Simulation summary

crystal & space group & theory & DMFT bandgap E$_g$ in the PM phase [eV] & DMFT mass renormalization & DMFT-calculated electronic heat capacity coefficient per f.u. [mJ/(mol K²)] & maximum DMFT instantaneous local moment √⟨m_z²⟩ [μB] & largest dynamically screened local magnetic moment along a single axis in the paramagnetic phase (DMFT) [μB] \\
\hline
CoMg$_2$ & Fm$\bar{3}$m & PBEsol+DMFT at 600 K with a fixed double counting, paramagnetic & 0.0 & 2.36 & 24.7 & 1.34 & 0.76 \\